First-principles data

TiPt₂S₆ in C2/m; HSE06+D3(BJ) (remark: doubtful); electron effective mass 0.47 m_e
RbKO in R-3m; hybrid DFT (HSE06); electron effective mass 0.39 m_e
YAuOS in Cmme; DFT (r2SCAN); electron effective mass 1.60 m_e
ordered Rb₀.₅Cs₀.₅IS₃ in Pm; DFT (PBEsol) (remark: doubtful: the gap is so narrow that the bands may be inverted); electron effective mass 0.21 m_e
BaHfN₂ in I-42d; DFT (r2SCAN) (remark: doubtful); electron effective mass 0.84 m_e
La₂PbSnO₆ in R-3; DFT (r2SCAN); electron effective mass 0.94 m_e
ordered Cd₀.₇₅Zn₀.₂₅Se₀.₂₅Te₀.₇₅ in Pmm2; GLLB-SC; electron effective mass 0.09 m_e
Au₃VSe₄ in P-43m; TASK (remark: doubtful); electron effective mass 1.53 m_e
MgZn3O2S2 in C2; DFT (LDA); electron effective mass 0.18 m_e
Pb2HgSSe2 in P3m1; hybrid DFT (HSE06); electron effective mass 0.16 m_e
ordered In₀.₄Ga₀.₂Al₀.₄N in R3m; DFT (PBEsol); electron effective mass 0.12 m_e
ordered Na₀.₆Li₀.₄I in Imm2; PBEsol+D3(BJ); electron effective mass 0.28 m_e